Computed values

## KNd(SO4)2 (P21/c)
DFT-r2SCAN results
11 component of the elastic stiffness tensor in Voigt notation: 53.7 GPa
12 component of the elastic stiffness tensor in Voigt notation: 23.6 GPa
13 component of the elastic stiffness tensor in Voigt notation: 29.3 GPa
22 component of the elastic stiffness tensor in Voigt notation: 105 GPa
23 component of the elastic stiffness tensor in Voigt notation: 23.6 GPa
33 component of the elastic stiffness tensor in Voigt notation: 102 GPa

## Sm5Si3C (P63/mcm)
DFT-r2SCAN results
unscreened free-electron (Drude) plasma energy: 1.73 eV
smallest principal Drude plasma energy ħω_p: 1.03 eV
energy of the lowest-lying plasmon: 14.25 eV
total solar absorptance of an opaque surface: 54 %
daylight transmittance of a 10 nm film: 30 %
energy width ΔE of the hyperbolic window: 0.00 eV